Calculated properties

Q: What does PBEsol + defect scattering theory give for the point defect Cl_{Si} in TiSi2 (space group Cmcm) (the 4c Si site whose nearest neighbor is Si at 2.38 Å) (remark: not checked against measurements)?
A: The average residual resistivity per at.% over crystal directions, dilute limit is 16.6 μΩ cm per at.%.

Q: What does LAK + defect scattering theory give for interstitial P in CoSi2 (space group Fm-3m) (remark: not checked against measurements; a host atom left its site as it relaxed)?
A: The dilute-limit defect resistivity per at.% is 14.0 μΩ cm per at.%.